1. a-InGaZnO (In:Ga:Zn = 5:1:6), O atom (bonded to 2 In and 2 Zn at 1.94 to 2.25 Å), quenched, defect-free, sample ID 7: r2SCAN meta-GGA (remark: such values missed their lab check; a learned potential made the glass) electric quadrupole coupling constant C_Q of the O-17 nucleus -3.30 MHz, η_Q 0.63
2. zinc blende AlN with Be on 4.17% of the cation sites and Ge on 4.17% of the cation sites, stress-free, one quasi-random Al44Be2Ge2N48 cell: r²SCAN+rVV10 volume per cation site 20.64 Å^3